Calculated properties

Hf2SnS5Se, zirconium-for-hafnium substitution (ZrHf) (next to 6 S) in a sheet, 1/6 substitution; HSE06; calculated maximum gap around the Fermi energy 1.593 eV; calculated HOMO-LUMO energy gap ΔEHL 1.593 eV
Ba2Sc2O5 (P4/mmm), Y substituting for Ba (8-fold site), 1 in 8; HSE06; calculated maximum gap around the Fermi energy 2.758 eV; calculated HOMO-LUMO energy gap ΔEHL 0.000 eV
monoclinic La3NTe3 (C2/m), phosphorus-for-tellurium substitution (PTe) (next to 5 La and 1 Te), doped with 5.56% phosphorus; revM11; calculated maximum gap around the Fermi energy 5.772 eV; calculated HOMO-LUMO energy gap ΔEHL 5.772 eV; M_tot per cell 1 Bohr magnetons; largest on-site spin moment 0.241 Bohr magnetons
triclinic Cs2SnZn2Te4 (cesium tin zinc telluride) (P-1), neutral cesium vacancy defect (VCs), supercell of 27 atoms; r2SCAN; calculated maximum gap around the Fermi energy 0.562 eV; calculated HOMO-LUMO energy gap ΔEHL 0.000 eV
orthorhombic HMnNiO3 (Cmc21); r²SCAN0; calculated maximum gap around the Fermi energy 4.579 eV; calculated HOMO-LUMO energy gap ΔEHL 4.579 eV; largest on-site spin moment 3.784 Bohr magnetons
SeO2 (Pmc21); LDA; calculated maximum gap around the Fermi energy 3.591 eV; calculated HOMO-LUMO energy gap ΔEHL 3.591 eV
tetragonal tribarium silicate (Ba3SiO5) (I4/mcm), cadmium-for-silicon substitution (CdSi), 1/4 substitution; HISS; calculated maximum gap around the Fermi energy 3.235 eV; calculated HOMO-LUMO energy gap ΔEHL 2.417 eV; M_tot per cell 2 Bohr magnetons; largest on-site spin moment 0.897 Bohr magnetons
monoclinic In3Ga3PAs5 (Cm), silicon-for-gallium substitution (SiGa) (site 2 of 3), 1/9 substitution; HSE06; calculated maximum gap around the Fermi energy 0.639 eV; calculated HOMO-LUMO energy gap ΔEHL 0.000 eV